Simulation summary

H2 dissociation (H2* → 2 H*) on Mo(110) with 1.7 preadsorbed (CH3)3CN per nm² (1.75 nm² cell) was studied in RPBE//rev-vdW-DF2 (remark: not checked against measurements), where its energy of reaction with all species adsorbed separately equals -1.08 eV.
Within r2SCAN+rVV10, bis(2,4-dimethylpentadienyl)ruthenium adsorbed on Cu2O(100) with 5.6 bridging OH/nm² (model of native copper oxide) (1.43 nm² cell) is found to have a shift in the slab cell's dipole moment caused by adsorption (positive end towards vacuum counted as positive) of 0.65 e Å, a ΔZPE for adsorption of 0.03 eV and a molar entropy of adsorption (harmonic) at 250 °C and 1 bar of -190 J/(mol K).
Within transition-state theory on r2SCAN+rVV10, the reaction SiH2(NEt2)2 → SiH2(NEt2)* + NEt2* (SiH2(NEt2)2 = bis(diethylamino)silane) on bare tungsten(110) (1.13 nm² cell, gas at 10 Pa) (remark: this method missed its lab check on sticking probabilities; crowded by its periodic images; with estimated vibrations) is found to have a log10 of the attempt frequency for reaction from the adsorbed state in s⁻¹ at 250 °C of 14.1 and a log10 of the forward rate constant from the adsorbed state (s⁻¹) at 250 °C of 10.5.
The reaction Hf(NMe2)4 → HfC8H24N4(H)* (in which the surface's O-H bond parts, with what it took from the surface in brackets; Hf(NMe2)4 = tetrakis(dimethylamido)hafnium) at a full inhibitor layer of 3-hexyne (bound by hexyne + H* → C6H11*; 2.5 per nm²) on amorphous HfO2 with 6.7 OH per 100 Å² of surface (1.19 nm² cell) was studied in ωB97M-V//r2SCAN+rVV10 (remark: not checked against measurements; a product has no bond to the surface, and might desorb; one patch of a glass that a learned potential made), where its adsorbed-product state energy with respect to the isolated reactants equals -0.48 eV.